Compound, Space group, System, Functional, Remark, Result
Ti2B3, C2/c, "Al substituting for B (site 3 of 3), 1 in 30", r²SCAN, -, substitution energy E_sub 3.31 eV
Ni2AgTe3, P-3m1, "S substituting for Te, 1 in 18", r²SCAN, -, lattice constant a 7.580 angstrom; cell parameter along the c axis 5.293 angstrom; mean dopant-site bond length (CN = 3) 2.215 angstrom; change in average atomic volume -1.192 %
ordered LaGa0.5Al2.5, Amm2, "(010) face, 16.5 Å film", GGA-PBEsol, doubtful, density of electronic states g(E) within roughly 0.2 eV on either side of the Fermi level 0.496 states/eV per atom
BeHg5Te6, Cm, -, SCAN+rVV10, doubtful: it includes the strain energy of another functional's geometry, ΔEf -0.16 eV atom⁻¹